Crystal; Method; Remark; Substitutional defect formation energy with chemical potentials from solid α-Sn and solid Si [eV]
Sn substituting for one Si atom at a depth of 4.4 Å in Si-terminated tetragonal MoSi₂(112); BEEF-vdW on rescaled rev-vdW-DF2 geometries; the same calculation in rev-vdW-DF2 missed its lab check on pure metals; 1.99